DFT results

r²SCAN+rVV10 run on CaSnO₃(011̄2) [R3̄] with a ZrO₂(111) [Fm3̄m] overlayer finished: interface separation energy = 1.49 J/m2, shortest nearest-neighbor distance across the interface = 2.00 Å, interfacial dipole = 0.74 eV
r²SCAN+rVV10 run on BaMoO₄(001) [I4₁/a] with a SrTiO₃(100) [Pm3̄m] overlayer finished: interface separation energy = 1.19 J/m2, shortest nearest-neighbor distance across the interface = 2.18 Å, interfacial dipole = 0.73 eV
r²SCAN+rVV10 run on Si-ended W₅Si₃(110) with a Ta(110) overlayer (remark: this method failed its lab check) finished: work of interfacial separation per unit area = 4.53 J/m2, adhesion work (no more than twice the surface energy of the metal) = 4.53 J/m2, Young contact angle θY = 54 deg
r²SCAN+rVV10 run on NbBO₄(100) [I4₁/amd] with a HfO₂(111) [Fm3̄m] overlayer finished: interface separation energy = 1.80 J/m2, shortest nearest-neighbor distance across the interface = 1.89 Å, interfacial dipole = -0.81 eV
r²SCAN+rVV10 run on KTbS₂(0001) [R3̄m] with a HfGeO₄(112) [I4₁/a] overlayer finished: interface separation energy = 0.36 J/m2, shortest nearest-neighbor distance across the interface = 2.60 Å, interfacial dipole = 3.43 eV
r²SCAN+rVV10 run on GeTe(112̄0) [R3m] with a TaMoN(001) [P4/nmm] overlayer (remark: this method failed a lab check: work of separation) finished: interface separation energy = 1.02 J/m2
r²SCAN+rVV10 run on AlF₃(101̄1) [R3̄c] with a Ti₃Al(0001) [P6₃/mmc] overlayer (remark: this method failed a lab check: work of separation) finished: interface separation energy = 1.64 J/m2
r²SCAN+rVV10 run on TiSi₂(001) [Cmcm] with a Nb₂GaC(0001) [P6₃/mmc] overlayer finished: interface separation energy = 4.42 J/m2, shortest nearest-neighbor distance across the interface = 2.57 Å, work function of Nb₂GaC minus that of TiSi₂ = 0.12 eV
r²SCAN+rVV10 run on Si₃Ge(112) [P4̄m2] [diamond structure (110)] with a LaAlO₃(110) [Pm3̄m] overlayer finished: interface separation energy = 2.08 J/m2, shortest nearest-neighbor distance across the interface = 1.75 Å, interfacial dipole = -2.57 eV
r²SCAN+rVV10 run on V(110) on CeO2(111) (fluorite structure) (remark: this method failed a lab check: a work of adhesion's change between two substrates) finished: work of interfacial separation per unit area = 3.32 J/m2, adhesion work (no more than twice the surface energy of the metal) = 3.32 J/m2, Young contact angle θY = 82 deg
r²SCAN+rVV10 run on P-6m2 WC(10-10) on F-43m AgI(100) (remark: this method failed a lab check: work of separation) finished: interface separation energy = 0.90 J/m2
r²SCAN+rVV10 run on I4/mmm Bi2O2Se(112) on I4/mmm Sr2ZnN2(110) finished: interface separation energy = 1.14 J/m2, shortest nearest-neighbor distance across the interface = 2.26 Å, interfacial dipole = 0.98 eV